A 2D slab of HfSe2 (R-3m) (2-layer stack) was studied in r2SCAN+D3(BJ), where its cleavage energy equals 0.33 J/m2. The (010) surface plane of MgPb2SnSe4 (C2/m) (film 6.3 angstroms in thickness) was studied in r2SCAN, where its work function equals 4.29 eV. Within r2SCAN, the (100) surface plane of Pd2AuGa2 (P4/mbm) (film 3.6 angstroms in thickness) is found to have a work function of 4.43 eV. Within HSE06+BSE, GaB3N4 (P-43m) is found to have a refractive index at 589 nm with excitons of 2.216. The Fe_Mn defect in VMoMn4 (F-43m) (on 1 of 16 sublattice sites) was studied in PBEsol, where its density of states within about 0.4 eV of the Fermi level equals 1.405 states/eV per atom. Within PET-OMat-S (machine-learned potential), the (110) surface plane of half-Heusler ScNiSb (film 10.7 angstroms in thickness) is found to have a surface energy of 1.33 J/m2. The N_O defect in CaBiO2I (Cmcm) (on 1 of 12 sublattice sites) was studied in r2SCAN, where its calculated widest gap near the Fermi level equals 2.170 eV and its calculated gap between filled and empty levels equals 0.910 eV. Within r2SCAN+rVV10, CoCrO4 (C2/c) is found to have a calculated gap between filled and empty levels of 0.046 eV.